| Formula | Symmetry | System | Functional | Result |
|---|---|---|---|---|
| HfZrSe2Te2 | P3m1 | - | HISS | density of states within about 0.4 eV of the Fermi energy 0.113 states/eV per atom |
| ScPt2Sn | P63/mmc | - | HSE12s | density of states within about 0.4 eV of the Fermi energy 0.320 states/eV per atom |
| NbRuCu | #107 | Ti-for-Nb substitution, 1 in 9 | rev-vdW-DF2 | density of states within about 0.4 eV of the Fermi energy 0.650 states/eV per atom |
| ZrTi3Zn8 | #156 | - | HISS | density of states within about 0.4 eV of the Fermi energy 0.309 states/eV per atom; spin polarization near the Fermi level -7.07 %; highest spin moment of any atom 1.640 μ_B |
| Nb5Si3 | #69 | Bi-for-Si substitution (site 3 of 3), 1 in 12 | vdW-DF2 | density of states within about 0.4 eV of the Fermi energy 0.522 states/eV per atom |
| InAuCuBi | #156 | neutral In vacancy defect, 36-atom cell | HSE06 | density of states within about 0.4 eV of the Fermi energy 0.321 states/eV per atom |
| La2Ni3AuAs4 | #115 | neutral H interstitial, 30-atom cell | r2SCAN | density of states within about 0.4 eV of the Fermi energy 0.417 states/eV per atom |
| Ta3FeS6 | P6322 | Ru substituting for Fe, 1 in 4 | optPBE-vdW | density of states within about 0.4 eV of the Fermi energy 0.336 states/eV per atom; spin polarization near the Fermi level 0.06 %; net μ_spin per cell 1.532 μ_B; highest spin moment of any atom 0.397 μ_B |
| Ru5Rh2Al7 | #10 | - | BEEF-vdW | density of states within about 0.4 eV of the Fermi energy 0.631 states/eV per atom |
| MgSnIn4S8 | #160 | Pb-for-In substitution (6-fold site), 1 in 8 | r2SCAN+rVV10 | density of states within about 0.4 eV of the Fermi energy 0.138 states/eV per atom |
| WGe2 | #139 | Cr-for-Ge substitution, 1 in 18 | HISS | density of states within about 0.4 eV of the Fermi energy 0.190 states/eV per atom; spin polarization near the Fermi level 33.58 %; net μ_spin per cell 2.528 μ_B; highest spin moment of any atom 3.636 μ_B |
| IrCu2O5 | #15 | - | HSE12 | density of states within about 0.4 eV of the Fermi energy 0.299 states/eV per atom |